{"compound": "tetragonal KLaTi₂O₆", "space_group": "P4/mmm, No. 123", "method": "PBE", "formation energy from the elements [eV per atom]": -3.04}